DFT results

Q: What does PET-MAD-S 1.6 (machine-learned potential) give for YSc2In2N5 [Imm2] (+0.8% biaxial strain in the (001) plane)?
A: The energy relative to the unstrained cell is 1.978 meV/atom and the mean in-plane stress, positive in tension is 3.107 GPa.

Task: estimate the PET-OMat-S (machine-learned potential) result for NbWCN [Pmm2] (-4.5% biaxial strain in the (010) plane, other dimensions held).
Answer: energy relative to the unstrained cell 134.2 meV/atom and mean in-plane stress, positive in tension -48.49 GPa